Calculated properties

[r²SCAN+rVV10+SOC] Ga₆AuRu₅ (001) (Immm), d_slab = 12.7 Å: density of states within about 0.2 eV of the Fermi level = 0.612 states/eV per atom
[PBEsol] PdAu4Ag3 (I4/mmm), (100) surface, 6.1 Å film: density of states within about 0.2 eV of the Fermi level = 0.319 states/eV per atom
[rev-vdW-DF2] orthorhombic tungsten ditelluride, two-dimensional (2D) nanosheet, 1L nanosheet: density of states within about 0.2 eV of the Fermi level = 0.162 states/eV per atom
[N12-SX] CaCu9Cd2, (100) film, about 8 Å thick, with Hg for the outermost Cd: density of states within about 0.2 eV of the Fermi level = 0.261 states/eV per atom
[r2SCAN] ZrTiMoPd (F-43m): density of states within about 0.2 eV of the Fermi level = 0.436 states/eV per atom, mean Fermi velocity = 3.779 10⁵ m/s
[r²SCAN+SOC] Zn₂AgAu₂Ca (P-3m1): density of states within about 0.2 eV of the Fermi level = 0.332 states/eV per atom
[TM] MoWZrN₂ (010) (Cc), d_slab = 7.8 Å: density of states within about 0.2 eV of the Fermi level = 0.514 states/eV per atom
[PBEsol] Pd₄Sr₂As₃ (100) (I-4m2), d_slab = 6.4 Å (remark: doubtful): density of states within about 0.2 eV of the Fermi level = 0.497 states/eV per atom
[PBEsol] BiCaBa₂O₆ (11-20) (R-3), d_slab = 9.2 Å: density of states within about 0.2 eV of the Fermi level = 1.045 states/eV per atom
[r2SCAN] Fe3AlGe (R-3m), (10-11) surface, 12.6 Å film: density of states within about 0.2 eV of the Fermi level = 0.517 states/eV per atom, spin polarisation near the Fermi level = -19.47 %, largest spin moment on one atom = 2.739 μB
[r2SCAN] Ti2ZnGe3 (Amm2), (110) surface, 7.7 Å film: density of states within about 0.2 eV of the Fermi level = 0.491 states/eV per atom
[optPBE-vdW] AlNiTi₂ (100) (I4/mmm), d_slab = 10.3 Å: density of states within about 0.2 eV of the Fermi level = 1.093 states/eV per atom